First-principles data

formula  system  theory  remark  harmonic frequency [cm⁻¹]
α-cristobalite SiO2(101) with 4.9 single silanols per nm²  band of the torsion of OH bonded to Si (one mode per cell) at the reacting site after the step Ge-O-H* + HfCl4 → Ge-O-HfCl3* + HCl (earlier: GeCl4 binds at O-H and loses Cl as HCl, then H2O replaces the grafted group's Cl with OH, releasing HCl (three times)), 1.6 nm² cell  rev-vdW-DF2  such values missed their lab check in r2SCAN+rVV10; the product may have lower forms; less sure, as it couples to atoms that were held  551